r2SCAN meta-GGA gives the asymmetric 52.2° grain boundary (3 -4 0)/(2 -11 10) (Σ75) in CsCl-type NiAl (remark: may depend on the cell's size) an excess volume per area of 0.28 Å, a shortest Al-Al distance of 2.61 Å, a shortest Al-Ni distance of 2.27 Å and a shortest Ni-Ni distance of 2.38 Å. r2SCAN meta-GGA gives the asymmetric 52.2° grain boundary (3 -4 0)/(2 -11 10) (Σ75) in bcc Mo an excess volume per area of 0.23 Å and a shortest Mo-Mo distance of 2.39 Å.